DFT results

beta-Si3N4 (P63/m), neutral N vacancy (site 2 of 2), 28-atom cell, Si-rich; PBEsol; defect formation energy: 3.34 eV
AlGaP2 (P-4m2), neutral interstitial Ga, 32-atom simulation cell, with respect to the elemental phases; PBE (remark: doubtful: it includes the strain energy of another functional's geometry); defect formation energy: 4.04 eV